Calculated properties

| formula | space group | functional | result |
|---|---|---|---|
| Y4H5 | P-42m | PBEsol, fully quasi-harmonic | mean linear thermal expansion coefficient at 300 K (full QHA, PBEsol) 7.1 ×10⁻⁶ K⁻¹ |
| InLa2SiH3 | Amm2 | r2SCAN | calculated band gap 0.00 eV |
| LaTiTaO6 | P212121 | r2SCAN | volume 12.6 A^3/atom |
| CsCl-type LuCd | Pm-3m | r2SCAN | formation energy per atom -0.32 eV/atom |
| MoNbS3 | P21/m | r2SCAN | volume 17.4 A^3/atom |
| Sn2BiTe2 | R-3m | r2SCAN | width of the hyperbolic energy window 0.00 eV; C* 2; lightness index L* 90; CIELAB a* 1; CIE 1976 colour parameter b* -2; plasma energy (minimum over polarisation directions) 6.38 eV |
| HfZnN2 | P63mc | r²SCAN+rVV10 | ρ 9.43 g/cm^3; energy relative to competing phases -62 meV per atom; cohesion energy 5.72 eV/atom |
| LuRb2CsF6 | P21 | r2SCAN | total (electronic + ionic) dielectric constant 7.8 |
| Li4Na2Br3Cl3 | Cm | r2SCAN | formation energy per atom -1.89 eV/atom |
| Be2Th3Ge3H | P-62m | the learned potential PET-MAD, at its own relaxed structure and not DFT's | mean atomic volume of the MLFF-optimized structure 19.81 A^3/atom; E_f (MLIP energies, MLIP-relaxed geometries) -0.712 eV/atom; MLIP energy above competing phases (MLIP-relaxed structures) 9 meV per atom |
| ilmenite AgSbO3 | R-3 | r2SCAN | ion-clamped dielectric constant 4.42; lowest optic-mode frequency ω_opt,min 73 cm^-1; highest phonon frequency at Γ with the non-analytical term correction 653 cm^-1; vibrational frequency of silver moving in phase with its own copies 85 cm^-1 |
| Y2GeI2 | R-3m | r²SCAN+D4 | electron density-of-states effective mass 1.95 m_e; minimum CB to CB+1 separation ΔE_min around the CBM 2.37 eV; m*e along the lightest axis 0.27 m_e; heaviest principal electron mass 10.45 m_e; energy of the next band above the CBM at the same k-point, relative to the CBM 2.45 eV; valence-band DOS effective mass 2.11 m_e |